Simulation summary

crystal  space group  case  functional  result
orthorhombic ZrCoAl  Cmcm  -  DFT-r2SCAN  mass per unit volume 6.30 g/cm^3; E_hull (compound itself excluded from the hull) 86 meV/atom; cohesive energy 5.11 eV per atom
Na2La2Ti3O10  I4/mmm  -  DFT-r2SCAN  mass per unit volume 4.94 g/cm^3; E_hull (compound itself excluded from the hull) 3 meV/atom; cohesive energy 6.38 eV per atom
Mg2TaN3  Cmc21  -  DFT-HSE06  calculated energy gap 4.2 eV
rhombohedral Y2TeSeS  R3m  -  DFT-HSE06  calculated minimum direct energy gap 1.98 eV
tetragonal MnZnSi2As4  I-4  -  DFT-r2SCAN  V/N 22 Å³/atom
tetragonal Ba4Sb2O  I4mm  start: r²SCAN  G0W0 from r2SCAN  minimum direct G0W0 band gap (r2SCAN starting point) 1.53 eV; difference between the direct and fundamental band gaps (G0W0 from r2SCAN) 0.00 eV
rhombohedral Al3CrO6  R3  double counting: following, kelvin: 600  PBEsol+DMFT at 600 K, paramagnetic  largest long-lived local moment along one axis in paramagnetic DMFT 2.9 μ_B; max. local √⟨m_z²⟩ (DMFT) 3.07 μ_B
tetragonal Ca2FeO4  I4/mmm  -  r2SCAN+U  total magnetic moment per atom 0.6 Bohr magnetons per atom